First-principles data

tetragonal TaTlK3O3F3 (I4mm) / DD-r2SCANH with spin-orbit coupling / excess of the least direct gap over the band gap by DD-r2SCANH 0.91 eV
rhombohedral V12O13 (R-3) / r²SCAN / formation energy -2.33 eV/atom
Ni2Pt3Au2 (I4/mmm) / r²SCAN / shear modulus 53 GPa / Young's modulus 146 GPa
orthorhombic GaCuSeS (I2_12_12_1) / r2SCANh / formation energy -0.69 eV/atom
orthorhombic ScO4I (Pnma) / r2SCAN+D4 / magnetic moment 0.00 μB/atom
tetragonal Ti2SrBa2O7 (I4mm) / r²SCAN / density 5.71 g/cm³ / cohesive energy 6.27 eV/atom
trigonal AgLa2PO2 (P3m1) / r²SCAN / energy of the cheapest swap of two unlike atoms 2.37 eV
monoclinic IrCo3 (P2/m) / r²SCAN / volume 11.8 Å³/atom